Compound & Symmetry & System & Theory & Remark & Result \\
\hline
AuAlF4 & Cmmm & on the lattice of AgAlF4 & MS2 & doubtful & hole mass (harmonic mean over directions) 1.633 m_e \\
orthorhombic Co$_2$S$_2$O$_9$ & Fdd2 & - & PBE+U & - & volume 12.6 Å³ per atom \\
rhombohedral La$_2$NP & R$\bar{3}$m & -0.5% biaxial strain in the (0001) plane & PET-OMAD-S (machine-learned potential) & - & energy relative to the unstrained cell 0.336 meV/atom; mean in-plane stress, positive in tension -0.498 GPa \\
tetragonal HfTaN$_2$ & P4/mmm & - & LAK & doubtful: it includes the strain energy of another functional's geometry & energy of formation -1.29 eV per atom \\